First-principles data

Within DFT-HSE06, NbLi3O8 [I-42m] is found to have a formation enthalpy of -1.4 eV atom⁻¹.
Within DFT-r2SCAN, Cu4Nb [R-3m] is found to have a formation enthalpy of 0.2 eV atom⁻¹.